Ni3PdFe2Mn2 (space group Pmmm, No. 47), uniaxial strain ε = +0.75% along [010]; PBE; distance from nickel to the furthest atom in its first coordination sphere 2.697 Å; mean strain normal to the load axis -0.269 %
MoTiSe4, freestanding sheet; LDA (remark: doubtful: it includes the strain energy of another functional's geometry); E_f -0.76 eV atom⁻¹
SbAlPAs (space group Pmm2, No. 25); PET-OMAD-S (machine-learned potential); lowest zone-centre optic mode frequency (negative when imaginary) 84.25 cm^-1
Sc2PbCeO6 (space group R32, No. 155); PBE; E_f -2.90 eV atom⁻¹
Al3CuNiCo (space group Cmcm, No. 63); r²SCAN+rVV10; electronic density of states near the Fermi level (within about 0.4 eV) 0.465 states/eV per atom
Si2CGe (space group P3m1, No. 156), (0001) biaxial strain, ε = +1%; PBEsol; unit-cell parameter a 3.526 Å; c 5.925 Å; density ρ 3.666 g/cm³; ⟨dNN⟩ 2.054 Å; shortest Ge–X distance (X in the first shell) 2.126 Å; distance from germanium to the furthest atom in its first coordination sphere 2.126 Å
Co4Fe4CN (space group P4/mmm, No. 123); HSE06; maximum atom-resolved spin moment 2.837 Bohr magnetons
Ni2In-type Co2Ge; MACE-MPA-0 (machine-learned potential); mean atomic volume 11.7 Å³/atom
Co4Pd3Ni (space group Amm2); PBEsol; unit-cell parameter a 2.608 Å; cell length b 14.35 Å; c 5.186 Å; density ρ 10.50 g/cm³; ⟨dNN⟩ 2.491 Å; shortest Pd–X distance (X in the first shell) 2.453 Å
SnGaTi6 (space group P-6m2, No. 187); PBE; unit-cell parameter a 5.812 Å; c 4.708 Å; density ρ 5.735 g/cm³; ⟨dNN⟩ 2.881 Å
AgLiClBr (space group P4/mmm, No. 123), (100) biaxial strain, ε = +2.4%; PBEsol; computed energy band gap 0.96 eV
MoTi (space group Pm-3m); PBE; mean atomic volume 15.9 Å³/atom